Calculated properties

Compound, Space group, Case, Theory, Remark, E_form [eV per atom]
Nb1.5V0.5CAs, P63/mmc, random alloy, r2SCAN, -, -0.69
Pd7Se4, "P21212, No. 18", -, r2SCAN, -, -0.30
VAs (vanadium arsenide), "Cmcm, No. 63", -, r2SCAN, -, -0.66
PbxLa1−xTe (x = 0.5), "Fm-3m, No. 225", random alloy, r²SCAN+rVV10, "The cell didn't keep the structure that is given, since its atoms moved up to 1.4 Å from their sites, so its values are those of a distorted form", -1.15
Ba2RhGe, "R3m, No. 160", -, r²SCAN+rVV10, -, -0.55
Sr0.5Ba0.5Bi2Ta2O9, I4/mmm, random alloy, r2SCAN, "The cell didn't keep the structure that is given, since the atoms of one kind of site moved 0.47 Å together, so its values are those of a distorted form", -2.58
(LaxLu1−x)2O3 (x = 0.896), "Ia-3, No. 206", random alloy, r2SCAN, -, -3.68
Ti4CN, P21/c, -, r2SCAN, -, -1.11